crystal & space group & functional & remark & E_f [eV/atom] \\
\hline
Hf5Sb4 & P63/mcm & r2SCAN+SOC & - & -0.50 \\
AgCd2AlSe4 & Cm & LAK & doubtful: it includes the strain energy of another functional's geometry & -0.72 \\
Ti2CoPd & P4/mmm & RPA@PBEsol & doubtful: it includes the strain energy of another functional's geometry & -0.42 \\
MgAu2CoC & P4/mmm & HSE06 hybrid DFT & - & 0.28 \\
ZnPbSe2 & P4/mmm & MS-B86bl & - & -0.23 \\
Zn5Au & F-43m & r2SCAN meta-GGA & - & 0.00 \\
AuV8 & I4/mmm & MACE-MPA-0 (machine-learned potential) & - & -0.02 \\
Pt4Rb2SeS5 & Cm & DFT (PBEsol) & - & -0.70 \\
TaNiBa4O8 & Cmmm & r2SCAN meta-GGA & - & -2.83 \\
InGaAl8As4Bi6 & Pm & TPSS & doubtful: it includes the strain energy of another functional's geometry & -0.03 \\
Al2In2SbAs3 & P3m1 & DFT (PBEsol) & - & -0.21 \\
IrCo2Si2 & P3m1 & PET-OMat-S (machine-learned potential) & - & -0.11 \\
Ga4Zn3PtSr2 & P-4m2 & optB88-vdW & - & -0.49 \\
Ti2MoSe2Te4 & P3m1 & r2SCAN+rVV10 & - & -0.71 \\
Ga2MoW2 & P4/mbm & WC & doubtful: it includes the strain energy of another functional's geometry & 0.28 \\
AlGaHgSe3Te & P1 & DFT-LDA & doubtful: it includes the strain energy of another functional's geometry & -0.49 \\
LiK2Rb3Sb2 & R-3m & DFT-LDA & doubtful: it includes the strain energy of another functional's geometry & -0.53 \\
Pd2ZrMg & Fm-3m & RPA@r2SCAN & - & -0.70 \\
Zr5HfC6 & P6/mmm & SevenNet-0 (machine-learned potential) & - & -0.01 \\
ZnCd2Mg3Te6 & P3m1 & DFT (PBEsol) & - & -0.59 \\
Ir2YGeP & I4mm & DFT (PBEsol) & - & -0.89 \\
Cr3Sn2Se8 & C2/m & DFT (PBEsol) & - & -0.41 \\
ordered Sc0.6Ga0.4N & I-4m2 & HSE06 hybrid DFT & - & -1.26 \\
Ag5F4I & I4/m & MS0 & doubtful: it includes the strain energy of another functional's geometry & -0.78 \\